According to r2SCAN+rVV10, a film of Ga(010) on W-terminated WC(0001) has a separation work of 3.21 J/m2, an equilibrium contact angle of 0 deg and an interlayer distance at the interface of 2.11 Å.
According to r2SCAN+rVV10, a film of Ag(100) (Fm-3m) on KZnF3(100) (Pm-3m) (remark: this method failed a lab check: work of separation) has an ideal work of separation (W_sep) of 0.787 J/m2.
At the r2SCAN+rVV10 level, Fm-3m KCl(100) on Pa-3 MgTe2(100) shows an ideal work of separation (W_sep) of 0.177 J/m2, a shortest distance across the interface of 3.56 Å and an interfacial dipole of -0.403 eV.
According to r2SCAN+rVV10, a film of LiF(100) (Fm-3m) on Li2S(111) (Fm-3m) has an ideal work of separation (W_sep) of 0.354 J/m2, a shortest distance across the interface of 1.92 Å and an interfacial dipole of -0.482 eV.
At the r2SCAN+rVV10 level, a film of WSe2(0001) (P6_3/mmc) on BaWO4(001) (I4_1/a) shows an ideal work of separation (W_sep) of 0.301 J/m2, a shortest distance across the interface of 3.10 Å and an interfacial dipole of 0.0163 eV.
At the r2SCAN+rVV10 level, Fm-3m TiN(100) on I4/mmm In(110) shows an ideal work of separation (W_sep) of 0.928 J/m2, a shortest distance across the interface of 2.61 Å and a contact potential difference Φ(TiN) − Φ(In) of -1.23 eV.
At the r2SCAN+rVV10 level, a film of CdZnTe2(100) (P-4m2) [zincblende (110)] on CdTe(110) (F-43m) shows an ideal work of separation (W_sep) of 0.784 J/m2, a shortest distance across the interface of 2.65 Å and an interfacial dipole of 0.0906 eV.
According to r2SCAN+rVV10, a film of KMgF3(110) (Pm-3m) on SiGe(110) (F-43m) has an ideal work of separation (W_sep) of 0.925 J/m2, a shortest distance across the interface of 1.82 Å and an interfacial dipole of -1.94 eV.
According to r2SCAN+rVV10, a film of Zn3Mo2O9(101) (P2_1/m) on ScTaO4(11-1) (P2/c) has an ideal work of separation (W_sep) of 0.923 J/m2, a shortest distance across the interface of 1.97 Å and an interfacial dipole of 0.0368 eV.
According to r2SCAN+rVV10, a film of YN(100) (Fm-3m) on HfO2(10-1) (P2_1/c) has an ideal work of separation (W_sep) of 1.74 J/m2, a shortest distance across the interface of 2.13 Å and an interfacial dipole of -1.35 eV.
According to r2SCAN+rVV10, a film of Re(0001) (P6_3/mmc) on MoO2(10-1) (P2_1/c), coincidence cell 2 has an ideal work of separation (W_sep) of 3.20 J/m2, a shortest distance across the interface of 2.08 Å and a contact potential difference Φ(Re) − Φ(MoO2) of 0.185 eV.
At the r2SCAN+rVV10 level, a film of LaZn5(0001) (P6/mmm) on WSi2(110) (I4/mmm) shows an ideal work of separation (W_sep) of 3.05 J/m2, a shortest distance across the interface of 2.53 Å and a contact potential difference Φ(LaZn5) − Φ(WSi2) of 0.510 eV.